Compound & Functional & Remark & Result \\
\hline
MgGeP2(101) (I-42d)/AgGaS2(101) (I-42d) heterojunction, coincidence cell 3 & HSE06 & this method missed its lab check & VBO (film − the substrate) -0.11 eV; CBO (film − the substrate) -0.30 eV \\
Sc2Si2O7(010) (C2/m)/MgPdF6(21-3-2) (R-3) interface & r2SCAN+rVV10 & - & work of interfacial separation 1.24 J/m^2; minimum interfacial distance 1.93 Å; interface dipole potential step ΔV -1.35 eV \\
LaScO3/Sr0.5Ca0.5Zr0.75Ti0.25O3 heterojunction (substrate: Sr0.5Ca0.5Zr0.75Ti0.25O3(001)) & a dielectric-dependent hybrid with spin–orbit coupling & this method failed a lab check: barrier for electrons & CBO (second layer − the first layer) -1.770 eV \\
MoSi2(101) (I4/mmm)/Al2O3(100) (C2/m) interface & r2SCAN+rVV10 & this method failed a lab check: work of separation & work of interfacial separation 0.38 J/m^2 \\
TaN on CdTe(110) & r2SCAN with HSE06 band edges & this method failed a lab check: a barrier's change between two contacts on one III–V crystal; this method failed a lab check: a barrier's change between two nitrides or other such compounds on Si or Ge & barrier height ΦBn -0.54 eV; barrier height ΦBp 1.78 eV \\
Ni3Ge on ZnO(000-1) & r2SCAN with HSE06 band edges & this method failed its lab check & barrier height ΦBn -0.08 eV; barrier height ΦBp 2.58 eV \\
Pt5Se4(001) (P21/c)/Y2Si2O7(010) (C2/m) interface & r2SCAN+rVV10 & this method failed a lab check: work of separation & work of interfacial separation 0.64 J/m^2 \\
Pm-3m MgAu(110) on P-3m1 SnS2(0001) & r2SCAN+rVV10 with HSE06 band edges & this method failed a lab check: a barrier's change between two metals on one substrate & barrier height ΦBn 0.38 eV; barrier height ΦBp 1.91 eV \\